Crystal	Symmetry	Theory	Result
K3GdSb2O6	P-3m1	r2SCAN	m(Gd) 6.85 μB
RhEuGeH	P4/nmm, No. 129	r2SCAN	m(Eu) 6.52 μB
Ni<sub>9</sub>HfY<sub>2</sub>	R-3m, No. 166	r2SCAN	m(Y) -0.04 μB; m(Hf) -0.07 μB
NiSrF<sub>5</sub>	P2<sub>1</sub>2<sub>1</sub>2<sub>1</sub>, No. 19	r2SCAN+U	m(Ni) 0.93 μB
Pt<sub>2</sub>CoFe	P4/mmm, No. 123	r2SCAN	m(Fe) 3.37 μB; m(Co) 2.12 μB; m(Pt) 0.38 μB
TlPb2CeBr8	P2/m	r2SCAN+U	m(Ce) 1.01 μB
Eu<sub>4</sub>As<sub>2</sub>O	I4/mmm, No. 139	r2SCAN+rVV10	m(As) -0.13 μB; m(O) -0.10 μB
NpNaFr<sub>2</sub>Cl<sub>6</sub>	Fm-3m, No. 225	r2SCAN+U	m(Np) 3.69 μB
NpRb<sub>3</sub>Br<sub>6</sub>	P2<sub>1</sub>/c, No. 14	r2SCAN+U	m(Np) 3.78 μB
NpRbCl<sub>4</sub>	C2/c, No. 15	r2SCAN+rVV10	m(Np) 3.70 μB
NpBa<sub>3</sub>NaO<sub>6</sub>	R-3c, No. 167	r2SCAN+U	m(Np) 1.86 μB; m(O) -0.04 μB
Np<sub>3</sub>ThNa<sub>4</sub>S<sub>8</sub>	R-3m, No. 166	r2SCAN	m(Th) 0.14 μB; m(Np) 3.73 μB
PuMnLiO<sub>6</sub>	P-31c, No. 163	r2SCAN	m(Mn) 2.39 μB; m(Pu) 1.30 μB; m(O) -0.05 μB
InCu<sub>2</sub>F<sub>8</sub>	I422, No. 97	r2SCAN	m(Cu) 0.40 μB
Tl<sub>3</sub>Sr<sub>4</sub>Li	R-3m, No. 166	r2SCAN	m(Li) -0.15 μB
Ta2Ni3Zn	P63/mmc	r2SCAN	m(Ta) 0.37 μB; m(Ni) 0.27 μB